Calculated properties

Compound, Symmetry, Theory, Volume per atom [Å3/atom]
cubic Ta4SiSe8, No. 216, r²SCAN, 22